DFT results

At the SCAN level, BiSbSTe2 [Cm] shows a hole effective mass (harmonic mean over directions) of 0.238 m₀.

According to r²SCAN+D3(BJ), Bi2Sb2S3Te3 [Pm] has a hole effective mass (harmonic mean over directions) of 0.222 m₀.